Simulation summary

crystal & symmetry & system & functional & remark & result \\
\hline
NiCu2Al & I-4m2 & (100) surface, 5.4 Å film & DFT (PBEsol) & doubtful & DOS near E$_{F}$ (about ±0.2 eV) 0.509 states/eV per atom \\
La3Ag2Zn & P4/mmm & (101) surface, 10.6 Å film & r2SCAN meta-GGA & doubtful & DOS near E$_{F}$ (about ±0.2 eV) 1.038 states/eV per atom \\
BIr$_{4}$Mg$_{2}$Sc$_{2}$ & I4/mmm & - & GAM & - & DOS near E$_{F}$ (about ±0.2 eV) 0.314 states/eV per atom \\
As$_{2}$Cr$_{3}$Fe$_{3}$Ge & P$\bar{6}$2m & - & r2SCAN meta-GGA & doubtful: it relaxed to a cell whose proportions differ from the given one's by over 8% & DOS near E$_{F}$ (about ±0.2 eV) 0.651 states/eV per atom; DOS spin polarization near E$_{F}$ -53.57 %; highest spin magnetic moment among all atomic sites 3.148 μB \\
NiRh$_{2}$Ta (1 0 0) surface & I4/mmm & t$_{film}$ = 5.8 Å & mBEEF & - & DOS near E$_{F}$ (about ±0.2 eV) 0.866 states/eV per atom \\
AgHfMgZr & - & (110)-oriented film, approximately 9 Å thick, with Li on the outermost Ag sites & HSE06 hybrid DFT & - & DOS near E$_{F}$ (about ±0.2 eV) 0.782 states/eV per atom \\
In$_{2}$Pd (0 1 0) surface & Fddd & t$_{film}$ = 4.9 Å & DFT (PBEsol) & - & DOS near E$_{F}$ (about ±0.2 eV) 0.595 states/eV per atom \\
MgOSc$_{2}$ (11$\bar{2}$0) surface & R3m & t$_{film}$ = 8.0 Å & r2SCAN meta-GGA & - & DOS near E$_{F}$ (about ±0.2 eV) 0.865 states/eV per atom \\
BaScSi & P4/nmm & - & DFT-LDA & - & DOS near E$_{F}$ (about ±0.2 eV) 1.040 states/eV per atom \\
NbSn$_{2}$ (1 0 0) surface & I4/mmm & t$_{film}$ = 9.1 Å & r2SCAN+SOC & - & DOS near E$_{F}$ (about ±0.2 eV) 0.752 states/eV per atom \\
HgIrCl6 & C2 & sheet, 1 layer & rev-vdW-DF2 & doubtful: the average over energy may be far from the value at the Fermi level itself, and can even change the other way & DOS near E$_{F}$ (about ±0.2 eV) 0.811 states/eV per atom \\
CaMg4Pd2 & P42/mnm & (001) surface, 4.4 Å film & r2SCAN+rVV10 & doubtful & DOS near E$_{F}$ (about ±0.2 eV) 0.452 states/eV per atom \\